formula & symmetry & functional & E$_{f}$ [eV/atom] & experiment \\
\hline
BeHfTe & P4/nmm, No. 129 & r2SCAN meta-GGA & -0.06 & - \\
Ba$_{2}$Sr$_{4}$C$_{9}$ & C2/m, No. 12 & r2SCAN meta-GGA & -0.15 & - \\
PaCr$_{4}$C$_{4}$ & I4/m, No. 87 & r2SCAN meta-GGA & -0.19 & - \\
AlF3 & P4/nmm & r2SCAN meta-GGA & -3.85 & AlF3 (α, R-3c): formation enthalpy -361 kcal/mol (298 K) \\
HgIn$_{2}$GeN$_{4}$ & I$\bar{4}$2m, No. 121 & r2SCAN meta-GGA & 0.08 & - \\
Zn16Ge15BiSb31Te & P1 & HSEsol & -0.04 & - \\
NaGe$_{30}$MoTe$_{8}$Se$_{24}$ & R3m, No. 160 & r²SCAN+rVV10 & -0.15 & - \\
ordered Sn$_{0.25}$Ge$_{0.25}$Si$_{0.5}$ & I$\bar{4}$2d, No. 122 & r²SCAN+rVV10 & 0.10 & - \\